First-principles data

BaF2(111), reaction Ba(NMe2)* + F* + HNMe2(g) → Ba(NMe2)2* + HF(g) at a top Ba atom (originally bonded to 7 F), 1.48 nm² slab cell; RPBE//r2SCAN+rVV10 (remark: not checked against measurements); reaction energy of the ligand's uptake: 2.65 eV
GaAs (gallium monoarsenide), rhodium interstitial, M_tot = 1 μ_B at q = 0, M_tot = 0 μ_B at q = -1; HISS (remark: such values missed their lab check); vertical photoionization energy (electron release from charge -1): 0.81 eV; vertical emission energy if radiative (hole capture at charge -1): 0.91 eV
amorphous In-Zn mixed oxide with a molar In-to-Zn ratio of 2:1, O atom (bonded to 2 In and 2 Zn; 2.61 Å from the defect) at an O vacancy (charge +2; the missing O was bonded to 4 In; nearest metals In at 2.1 Å, In at 2.3 Å, In at 2.5 Å, In at 2.6 Å and In at 3.3 Å); r2SCAN (remark: not checked against measurements; a learned potential made the glass; without the cell's charged background, about 0.2 eV higher per unit of positive charge; with the core hole its sign may differ); initial-state O 1s binding-energy shift (relative to its element's mean in the defect-free film): -0.38 eV; initial-state O 1s binding-energy shift (relative to the same atom without the defect): 0.44 eV
polar orthorhombic (Pca21) Hf0.5Zr0.5O2 with Ce on 12.5% of the cation sites, epitaxially strained to the (001) plane of the polar phase at 0% biaxial strain, in its own lowest-energy orientation, single Hf14Zr14Ce4O64 SQS; r2SCAN (remark: not checked against measurements); shortest edge of the pseudocubic cell: 5.105 Å; middle edge of the pseudocubic cell: 5.138 Å; longest edge of the pseudocubic cell: 5.305 Å
In-Ga-Zn oxide (amorphous, 1:2:1 metal atomic ratio), O atom (bonded to 1 In and 3 Ga; to 1 In and 2 Ga without the defect; 2.59 Å from the defect) at an O vacancy with one H 3.9 Å away (charge -1; as H on metal; the missing O was bonded to 1 In and 2 Ga; the metals nearest to the vacant site are In at 1.4 Å, Ga at 1.7 Å, Zn at 2.2 Å, Ga at 2.8 Å and Zn at 3.6 Å); r2SCAN (remark: such values missed their lab check; a learned potential made the glass; metals trap two of the electrons, and in HSE06 such forms are almost never as stable as charge +1; the sign means little, as η is near 1); quadrupole coupling C_Q of ¹⁷O: 2.98 MHz; field-gradient asymmetry η: 0.90
MgO [Fm-3m], Ga on Mg's site next to N on O's site, charge +1, spin 1/2, about C2v symmetry, nucleus: O with 6 Mg at 2.08 to 2.12 Å, 3.01 Å from the atom with the most spin, mean of 2 alike; DD-PBE0 on HSE06 geometries; isotropic ¹⁷O hyperfine coupling a: 1.50 MHz; axial ¹⁷O hyperfine coupling b (A∥ = a + 2b): -0.11 MHz; quadrupole coupling eQVzz/h of ¹⁷O: 0.34 MHz; net spin on the atom (in its Voronoi cell): -0.002 electrons
underdense amorphous InGaZnO4 of density 4.75 g/cm³, O atom (neighbours Ga at 1.91 Å (which has 4 O), Zn at 2.02 Å (4 O), In at 2.18 Å (4 O), In at 2.21 Å (5 O); 3.13 Å from the defect) at an O vacancy with one H 3.1 Å away (charge 0; as H on metal; the missing O was bonded to 1 In, 1 Ga and 1 Zn; the metals nearest to the vacant site are In at 1.7 Å, Zn at 2.2 Å, Zn at 3.2 Å, In at 3.4 Å and Ga at 3.4 Å); HSE06 on r2SCAN geometries (remark: not checked against measurements; a learned potential made the glass; this form is never the stable one in HSE06); isotropic ¹⁷O hyperfine coupling: -63.9 MHz; principal ¹⁷O hyperfine value (smallest in size): -52.7 MHz; principal ¹⁷O hyperfine value (middle in size): -53.1 MHz; principal ¹⁷O hyperfine value (largest in size): -86.0 MHz
one Sn atom on free-standing monolayer 1H-WSe2 with two neighbouring empty Se columns, where it lands, in a periodic sheet of 77 atoms; r2SCAN+rVV10; highest filled level relative to the vacuum (on the atom's side): -5.34 eV; lowest empty level relative to the vacuum (on the atom's side): -4.58 eV